DFT results

1. OH* → H* + O* on Rh(100): rev-vdW-DF2 O–H distance in the transition state, breaking bond 1.44 Å, imaginary frequency of the transition state (magnitude, rigid slab) 1191 cm^-1, net QTAIM charge on the adsorbate in the transition state -0.62 e, change in forward activation energy on including zero-point energy -0.20 eV